According to DFT (PBEsol), an As-for-Se substitution in ordered SnS$_{1.5}$Se$_{0.5}$ in Imm2, #44 (1 of 4 replaced) (remark: doubtful) has a M$_{tot}$ per cell of 0.001 Bohr magnetons and a maximum local spin moment of 0.000 Bohr magnetons.
At the B3LYP level, a Sn-for-Ga substitution (site 3 of 3) in ordered In$_{0.25}$Ga$_{0.75}$Se in P3m1, #156 (Sn doping level: 16.7%) (remark: doubtful) shows a M$_{tot}$ per cell of 0.500 Bohr magnetons and a maximum local spin moment of 0.096 Bohr magnetons.
At the mBJ level, a Ta-for-Hf substitution in ordered Hf$_{0.5}$Zr$_{0.5}$O$_2$ in P$\bar{4}$m2, #115 (1 of 4 replaced) shows a M$_{tot}$ per cell of 1 Bohr magnetons and a maximum local spin moment of 0.779 Bohr magnetons.
According to DFT (PBEsol), a Ge-for-Cr substitution in MnCr$_2$O$_4$ in F$\bar{4}$3m, #216 (1 of 8 replaced) has a M$_{tot}$ per cell of 20.06 Bohr magnetons and a maximum local spin moment of 3.753 Bohr magnetons.
At the DFT (PBE) level, Ga substituting for Si (site 1 of 2) in HfSiC2 in P3m1 (12.5% Ga) (remark: doubtful: the moment doesn't fit the electron count, so bands are partly filled on this k-mesh) shows a M$_{tot}$ per cell of 0.804 Bohr magnetons and a maximum local spin moment of 0.099 Bohr magnetons.
At the DFT (PBEsol) level, a neutral Ca vacancy in Li2CaSiO4 in I-42m (32-atom cell) shows a M$_{tot}$ per cell of 2 Bohr magnetons and a maximum local spin moment of 0.194 Bohr magnetons.
According to DFT (PBE), a neutral Si-on-Co antisite in B20 CoSi in P213 (32-atom cell) (remark: doubtful) has a M$_{tot}$ per cell of 0.250 Bohr magnetons and a maximum local spin moment of 0.020 Bohr magnetons.
At the RPBE level, neutral antisite Ru on the Sb sublattice in half-Heusler TaRuSb (24-atom supercell) (remark: doubtful: the moment doesn't fit the electron count, so bands are partly filled on this k-mesh) shows a M$_{tot}$ per cell of 0.771 Bohr magnetons and a maximum local spin moment of 0.284 Bohr magnetons.
According to DFT (LDA), a N-for-O substitution (site 5 of 6) in ordered Mg$_{0.5}$Zn$_{0.5}$O in Cm, #8 (N doping level: 16.7%) has a M$_{tot}$ per cell of 1 Bohr magnetons and a maximum local spin moment of 0.783 Bohr magnetons.
According to PBE+rVV10L, a neutral Co vacancy in Nb4Co4Sn3Pb in P-43m (24-atom cell) (remark: doubtful) has a M$_{tot}$ per cell of 0.383 Bohr magnetons and a maximum local spin moment of 0.060 Bohr magnetons.
According to DFT (LDA), Ta substituting for Hf (site 1 of 2) in Hf3ZrS8 in P-3m1 (1 in 9) (remark: doubtful: the moment doesn't fit the electron count, so bands are partly filled on this k-mesh) has a M$_{tot}$ per cell of 0.618 Bohr magnetons and a maximum local spin moment of 0.202 Bohr magnetons.
According to SCAN, a neutral Nb vacancy (4-fold site) in YScNb$_2$O$_8$ in P2, #3 (24-atom supercell) has a M$_{tot}$ per cell of 5 Bohr magnetons and a maximum local spin moment of 0.918 Bohr magnetons.
According to DFT (r2SCAN), a neutral Ti vacancy in rutile (TiO$_2$) (24-atom supercell) has a M$_{tot}$ per cell of 4.001 Bohr magnetons and a maximum local spin moment of 0.685 Bohr magnetons.
At the hybrid DFT (HSE06) level, neutral antisite Al on the P sublattice (site 2 of 2) in Al$_8$P$_4$Sb$_3$As in R3m, #160 (32-atom supercell) (remark: doubtful) shows a M$_{tot}$ per cell of 0.000 Bohr magnetons.
At the DFT (PBEsol) level, a neutral B vacancy (site 4 of 4) in B6N5P in R3 (48-atom cell) (remark: doubtful: the moment doesn't fit the electron count, so bands are partly filled on this k-mesh) shows a M$_{tot}$ per cell of 2.377 Bohr magnetons and a maximum local spin moment of 0.263 Bohr magnetons.
At the PBEsol+U level, Fe substituting for Mn in rutile MnF2 in P42/mnm (1 in 8) shows a M$_{tot}$ per cell of 1 Bohr magnetons and a maximum local spin moment of 4.682 Bohr magnetons.